Computed values

With GGA-PBEsol, we obtain for In3GaAsSb3 (R3m) a lowest Γ-point phonon frequency excluding acoustic modes (imaginary reported as negative) of 27.96 cm-1.